Computed values

| Formula | Symmetry | Case | Theory | Result |
|---|---|---|---|---|
| Rb<sub>2</sub>TeCl<sub>2</sub>Br<sub>4</sub> | I4/m, No. 87 | (101) slab, 6.1 Å thick layer | r2SCAN+D4 | ionization potential (IP) 6.28 eV |
| ordered ZnS<sub>0.25</sub>Se<sub>0.25</sub>Te<sub>0.5</sub> | R3m, No. 160 | Sb incorporated on the Zn sublattice (Sb<sub>Zn</sub>) (next to 3 S and 1 Te), 1 out of 16 | HSE | theoretical largest spacing between adjacent energy levels near the Fermi level 0.777 eV; theoretical HOMO-LUMO gap 0.777 eV; net spin magnetic moment per cell 1 μB; max. atomic spin moment m<sub>s</sub> 0.340 μB |
| SnGe3Se3Te | R3m | (11-20) surface, 6.1 Å film | r²SCAN | E<sub>surf</sub> 0.33 J m-2 |
| Y<sub>3</sub>Sc<sub>3</sub>P<sub>2</sub>As<sub>3</sub>Sb | Cm, No. 8 | - | HISS+SOC | density of states within about 0.4 eV of the Fermi energy 0.068 states/eV per atom |